Computed values

With rev-vdW-DF2, we obtain for BHOH_ads on molybdenum (111) a net Bader charge on the adsorbate of -0.74 e, a work function change on adsorption (one adsorbate per 1.2 nm²) of -0.31 eV and a highest harmonic wavenumber of the adsorbate of 3551 cm-1.
With rev-vdW-DF2, we obtain for SiI2N(C(CH3)(NCH3))(CH3) adsorbed on Ni/Si-terminated NiSi(010) (axes b < a < c) a net Bader charge on the adsorbate of -1.45 e, a work function change on adsorption (one adsorbate per 1.16 nm²) of -0.41 eV and a highest harmonic wavenumber of the adsorbate of 3037 cm-1.
With r2SCAN+rVV10, we obtain for dimethylamine, (CH3)2NH, on the bare Ir (111) face (molecular adsorption, coverage 0.98 nm⁻²) a net Bader charge on the adsorbate of 0.21 e and a work function change on adsorption of -1.27 eV.
With r2SCAN+rVV10, we obtain for GeH4 on Si(100)-(2×1) where every dimer carries one OH on one atom and one H on the other, the OH always on the same side of the row (molecular adsorption, coverage 0.85 nm⁻²) a net Bader charge on the adsorbate of 0.01 e and a vacuum level shift on adsorption of 0.04 eV.